Formula; Symmetry; Theory; Result
FeCo7; P4/mmm; r2SCAN; "NN Co–Co separation 2.47 Å; nearest-neighbour Fe–Co distance 2.49 Å"
Al2O3; P21/c; r2SCAN; nearest-neighbour Al–O distance 1.75 Å
Cs3Y2US6; C2/m; r2SCAN+rVV10; "nearest-neighbour Y–S distance 2.78 Å; nearest-neighbour U–S distance 2.83 Å; nearest-neighbour Cs–S distance 3.44 Å"
Rb4CaNp3O12; Im-3m; r2SCAN+U; "nearest-neighbour Np–O distance 1.93 Å; nearest-neighbour Ca–O distance 2.38 Å; nearest-neighbour Rb–O distance 3.05 Å"
La2Cu2Zn; Cmmm; r2SCAN; "NN Cu–Cu separation 2.47 Å; nearest-neighbour Cu–Zn distance 2.92 Å; nearest-neighbour La–Cu distance 3.04 Å"
Rb3TlPu2Te6; C2/m; r2SCAN+rVV10; "nearest-neighbour Pu–Te distance 3.08 Å; nearest-neighbour Tl–Te distance 3.32 Å; nearest-neighbour Rb–Te distance 3.53 Å"
FeInZrS3; Cmcm; r2SCAN; "nearest-neighbour Fe–S distance 2.29 Å; nearest-neighbour Zr–S distance 2.60 Å; nearest-neighbour In–S distance 3.14 Å"
NiRh6Pd; C2/m; r2SCAN; "NN Rh–Rh separation 2.61 Å; nearest-neighbour Ni–Rh distance 2.63 Å; nearest-neighbour Rh–Pd distance 2.69 Å"
SrHf2Pt2; I4/mmm; r2SCAN; "nearest-neighbour Hf–Pt distance 2.69 Å; nearest-neighbour Sr–Pt distance 3.54 Å"
Ca6Pb2N; Fm-3m; r2SCAN; "nearest-neighbour Ca–N distance 2.37 Å; nearest-neighbour Ca–Pb distance 3.52 Å"
Nb2VAu; P4/mmm; r2SCAN; "nearest-neighbour Nb–V distance 2.70 Å; nearest-neighbour Nb–Au distance 2.88 Å"
Ag2InS3; Cc; r2SCAN; "nearest-neighbour In–S distance 2.46 Å; nearest-neighbour Ag–S distance 2.47 Å"
Pt12AgZn3; P4/mmm; r2SCAN; "NN Pt–Pt separation 2.74 Å; nearest-neighbour Pt–Zn distance 2.74 Å; nearest-neighbour Pt–Ag distance 2.77 Å"
Na2Er2O(BO3)2; P21/c; r2SCAN; "nearest-neighbour B–O distance 1.35 Å; nearest-neighbour Er–O distance 2.21 Å; nearest-neighbour Na–O distance 2.29 Å"
Sc4FeTe; C2/c; r2SCAN; "nearest-neighbour Sc–Fe distance 2.63 Å; nearest-neighbour Sc–Te distance 2.98 Å"
Ba2LaGaTe5; Cmc21; r2SCAN+rVV10; "nearest-neighbour Ga–Te distance 2.58 Å; nearest-neighbour La–Te distance 3.12 Å; nearest-neighbour Ba–Te distance 3.43 Å"
K3ScBr6; P21/c; r2SCAN+rVV10; "nearest-neighbour Sc–Br distance 2.65 Å; nearest-neighbour K–Br distance 3.15 Å"
La3Rh2Sn7; Cmmm; r2SCAN; "nearest-neighbour Rh–Sn distance 2.58 Å; nearest-neighbour La–Sn distance 3.30 Å"
C7H5KOS; C2/c; r2SCAN+rVV10; "nearest-neighbour H–C distance 1.08 Å; nearest-neighbour C–O distance 1.24 Å; NN C–C separation 1.39 Å; nearest-neighbour C–S distance 1.73 Å; nearest-neighbour K–O distance 2.62 Å"
Cu(SO4)2; C2/m; r2SCAN+rVV10; "nearest-neighbour S–O distance 1.43 Å; nearest-neighbour Cu–O distance 1.88 Å"
Sc2Ni2Ga; C2/c; r2SCAN; "NN Ni–Ni separation 2.33 Å; nearest-neighbour Ni–Ga distance 2.43 Å; nearest-neighbour Sc–Ni distance 2.64 Å"
CdVBr4; C2/m; r2SCAN+U+rVV10; "nearest-neighbour V–Br distance 2.66 Å; nearest-neighbour Cd–Br distance 2.76 Å"
Nb12In3Si; Pmmm; r2SCAN; "NN Nb–Nb separation 2.50 Å; nearest-neighbour Nb–Si distance 2.81 Å; nearest-neighbour Nb–In distance 2.94 Å"
Rb2BiWO4(PO4); Ibca; r2SCAN; "nearest-neighbour P–O distance 1.54 Å; nearest-neighbour W–O distance 1.77 Å; nearest-neighbour Bi–O distance 2.37 Å; nearest-neighbour Rb–O distance 2.84 Å"